crystal	symmetry	system	theory	WF [eV]
RhPdBi2	P-3m1	(11-20) surface	r2SCAN+rVV10	4.54
(310) WGa4 surface	Im-3m	-	r²SCAN	4.15
(001) Mg5Ag9 surface	Pmma	-	r²SCAN	4.18
SrNi2P4	I4/mmm	(110) surface, no spin	r²SCAN	3.14
(0001) Zr2BN surface	P63/mmc	-	r²SCAN	4.61
(100) CaNi4Al surface	Cmmm	no spin	GGA-PBEsol	3.88
(001) RePt2 surface	Immm	-	r²SCAN	5.41
(100) NbFeSn surface	Pnma	-	r²SCAN	3.67
(10-10) Co5Rh6Ge surface	P-3m1	-	r²SCAN	4.72
(120) NaMoO3 surface	Pnma	-	r²SCAN	4.05
(210) RuOsP surface	Pnma	-	r²SCAN	4.79
K2Ir2PtGe3	Cmcm	(010) surface	r²SCAN	1.72